r2SCAN+rVV10 with HSE06 band edges gives HfN(100)/SnSb₂Te₄(0001) (remark: this method failed a lab check: a barrier's change between two metals on one substrate) a Schottky barrier Φ_n of -0.443 eV and a Schottky barrier Φ_p of 0.661 eV. r2SCAN+rVV10 with HSE06 band edges gives CaTi₂O₄(001)/Au₂O₃(100) (remark: this method failed a lab check: a barrier's change between two metals on one substrate) a Schottky barrier Φ_n of 1.14 eV and a Schottky barrier Φ_p of 1.36 eV. r2SCAN+rVV10 with HSE06 band edges predicts that monoclinic MoO₂(10-1)/Na₂Te(110), lattice match 2 (remark: this method failed a lab check: a barrier's change between two metals on one substrate) has a Schottky barrier Φ_n of 2.52 eV and a Schottky barrier Φ_p of 0.200 eV. r2SCAN+rVV10 with HSE06 band edges predicts that ScSb(100)/InGaP₂(100) [zincblende (110)] (remark: this method failed a lab check: a barrier's change between two metals on one substrate) has a Schottky barrier Φ_n of 1.03 eV and a Schottky barrier Φ_p of 0.748 eV.